Crystal, Case, Functional, Remark, "Solute binding energy relative to a substitutional site in bulk Mo, negative if bound [eV]"
Ge at the Σ3 (111)[1-10] symmetric tilt grain boundary in bcc Mo, "substituting for Mo 1.9 Å from the boundary plane, one solute atom per 0.69 nm²", r2SCAN, this method missed its lab check, -0.30